First-principles data

| Crystal | Symmetry | Case | Functional | Remark | Result |
|---|---|---|---|---|---|
| Mg5Cu | P-62m | - | DFT (r2SCAN) | - | 300 K lattice-scattering resistivity in the basal plane 6.877 uOhm cm; phonon contribution to the c-axis resistivity at 300 K 5.250 uOhm cm; e-ph coupling constant 0.230; electronic MFP λe (T = 300 K) 22.87 nm |
| AlLaLi2O4 | I-42m, no. 121 | - | HSEsol | - | volume per atom 10.9 Å³ per atom |
| Au2Pt | C2/m, no. 12 | +2.4% strain along the [100] axis, no transverse cell relaxation | DFT (r2SCAN) | - | mean nearest-neighbour (NN) spacing 2.857 Å; min. Au–1NN distance 2.865 Å; longest Au–neighbour distance in the first coordination sphere 2.950 Å |
| AlCa2Si3 | Imm2, no. 44 | - | DFT-PBEsol | - | vL (polycrystal) 6.798 km/s; aggregate shear-wave velocity VS 4.058 km/s; Debye temperature from elastic constants 488.2 K |
| LaRhP | I41md | -0.8% uniaxial strain along [110] | DFT-PBEsol | without LO-TO splitting | highest optical phonon frequency at Γ 336 cm^-1 |
| AlCuW2 | Pmmm, no. 47 | - | DFT-PBEsol | - | E_f 0.17 eV/atom |
| MnRhPtSn | F-43m | - | AM05 | - | net magnetization 1.09 μB per atom |
| Ir2CoSi6 | P-3m1, no. 164 | - | PET-OMat-S (machine-learned potential) | - | softest optical mode frequency at q = 0 (negative if unstable) 67.42 cm^-1 |